Simulation summary

When the (100) surface of AlNaGe [P4/nmm, tetragonal] (8.4 Å thick) is calculated with DFT (PBEsol) (remark: doubtful: it includes the strain energy of another functional's geometry), the surface formation energy is 0.63 J m-2.

When the (111) surface of fcc Ru (8.8 Å thick) is calculated with DFT (PBE), the average nearest-neighbour interatomic distance is 2.612 Å, the z_max − z_min of the slab's atomic positions is 6.450 Å and the closest atom–atom distance is 2.612 Å.

We ran PET-OMat-S (machine-learned potential) on the (11-20) surface of PbMg [R-3m, rhombohedral] (8.9 Å thick) and found that its surface formation energy is 0.40 J m-2.

When TiPtSTe3 [Pm] is calculated with LDA (VWN) (remark: doubtful), the N(E) within ~0.2 eV of EF is 0.216 states/eV per atom.

We ran DFT (r2SCAN) on a Cr dopant on a Ni site (site 3 of 3) in Ni3Pd3Rb4S8 [C2, monoclinic] (substituted fraction x = 1/6) and found that its a-axis lattice constant is 5.896 Å, its b lattice parameter is 27.41 Å, its lattice parameter c is 6.058 Å, its average distance from the dopant site to its 4 nearest neighbors is 2.374 Å and its per-atom volume change ΔV/V0 is 1.176 %.

We ran DFT (PBEsol) on the (110) surface of HfNF [F-43m, cubic] (16.3 Å thick) and found that its electron affinity is 1.82 eV.

We ran DFT (PBE) on Cr4ZnCaS8 [F-43m, cubic] and found that its effective mass of electrons is 0.54 mₑ.

When wurtzite GaSb [P63mc, hexagonal] is calculated with DFT (PBE), the a-axis lattice constant is 4.381 Å, the lattice parameter c is 7.220 Å, the crystallographic density Dx is 5.300 g cm⁻³, the average nearest-neighbour interatomic distance is 2.688 Å and the closest atom–atom distance is 2.688 Å. When GaSb (F-43m) is measured, the density is 5.6137 g/cm³ (single crystal, 298 K).